DFT results

am-InGaZnO$_4$, Ga atom (neighbours O at 1.86, 1.88, 1.89, 2.09 and 2.11 Å; nearest metal Zn at 2.96 Å), non-defective cell, melt-quench realization 1; LAK ΔSCF on r2SCAN geometries (remark: not checked against measurements; a learned potential made the glass); core-level Ga 2p binding-energy shift (relative to its element's mean in the defect-free film) -0.01 eV
monoclinic gallium oxide, Ga self-interstitial next to a C atom occupying an O lattice site, charge +1, on the Ga site with 4 O at 1.84 to 1.87 Å and the O site with 3 Ga at 1.84 to 1.94 Å, atom: Ga with 1 C at 1.82 Å, 3 O at 1.87 to 1.94 Å and 1 Ga at 2.52 Å, part of the defect; r2SCAN ΔSCF (remark: such values missed their lab check, which had only other elements); core-level Ga 2p binding-energy shift (relative to the mean over Ga's sites in the perfect crystal) 0.05 eV; initial-state part of the Ga 2p shift (relative to the mean over Ga's sites in the perfect crystal) 0.58 eV; final-state (screening) part of the Ga 2p shift (relative to the mean over Ga's sites in the perfect crystal) -0.53 eV
slab of GaN with SiO$_2$-covered polar faces, Ga atom (bonded to 4 N at 1.88 to 2.29 Å; 2.0 Å from the defect's centre; 5.8 Å into the GaN from the interface at the N face (000-1) of GaN) at interstitial H (charge +1; 4.7 Å into the GaN from the interface at the Ga face (0001) of GaN) in a stack; HSE06 ΔSCF (remark: atoms' shifts narrowly missed their lab check; one small model of the interface); core-level Ga 2p binding-energy shift (relative to the mean line inside the GaN without the defect) 1.11 eV
amorphous indium gallium zinc oxide with an atomic ratio of In:Ga:Zn = 1:3:6, Ga atom (neighbours O at 1.82, 1.89, 1.92, 2.03 and 2.05 Å; nearest metal Zn at 2.86 Å), non-defective cell, melt-quench realization 4; LAK ΔSCF on r2SCAN geometries (remark: not checked against measurements; a learned potential made the glass); core-level Ga 2p binding-energy shift (relative to its element's mean in the defect-free film) -0.25 eV